{"compound": "ScVC2", "space_group": "R-3m", "system": "+0.75% biaxial strain in the (0001) plane", "method": "LDA", "volume [Å³/atom]": 10.1}
{"compound": "C1 Nb2 Si1", "space_group": "Pmmn", "system": "at 12 GPa", "method": "PBE", "volume [Å³/atom]": 13.4}
{"compound": "intermetallic Ni5AuSn2", "space_group": "Amm2", "system": "-4.5% uniaxial strain along [010]", "method": "PBEsol", "volume [Å³/atom]": 13.2}
{"compound": "Ca2 O8 P2 Sr1", "space_group": "R-3m", "system": "+3.6% uniaxial strain along [0001]", "method": "PET-OMAD-S (machine-learned potential)", "volume [Å³/atom]": 11.9}
{"compound": "Ge3 Si13", "space_group": "Pm", "method": "Tersoff (force field)", "volume [Å³/atom]": 20.5}
{"compound": "GeSi2N4", "space_group": "Cc", "system": "-2.4% uniaxial strain along [010]", "method": "PBE", "volume [Å³/atom]": 10.2}
{"compound": "CdZnSeTe", "space_group": "R3m", "system": "-0.8% biaxial strain in the (0001) plane", "method": "PET-MAD-S 1.6 (machine-learned potential)", "volume [Å³/atom]": 28.4}
{"compound": "S3 Se1 Sn1 V1", "space_group": "P21/m", "system": "-1.5% uniaxial strain along [001]", "method": "PBE+D3(BJ)", "volume [Å³/atom]": 20.2}
{"compound": "Mg3In3Si2", "space_group": "Pm", "system": "-2.4% biaxial strain in the (001) plane", "method": "PET-MAD-S 1.6 (machine-learned potential)", "volume [Å³/atom]": 21.8}
{"compound": "Mn2 P2 S3 Se3", "space_group": "R3", "system": "+1% biaxial strain in the (0001) plane", "method": "rev-vdW-DF2", "volume [Å³/atom]": 21.7}
{"compound": "HfWO5", "space_group": "Pm", "system": "-3% biaxial strain in the (100) plane", "method": "PBEsol", "volume [Å³/atom]": 13.0}
{"compound": "LiScNbS4 (lithium scandium niobium sulfide)", "space_group": "P2/m", "method": "PBEsol", "volume [Å³/atom]": 18.4}